Compound, Symmetry, Theory, Elastic tensor component C44 [GPa], Poisson's ratio ν_H in the Hill approximation, Longitudinal wave speed c_L in a polycrystal [km s⁻¹], Polycrystalline transverse sound velocity [km s⁻¹], Elastic-constant Debye temperature T_D [K]
ordered Cd0.8Zn0.2S0.2Te0.8, R3m, Stillinger-Weber (force field), 19.83, 0.297, 3.702, 1.988, 210.8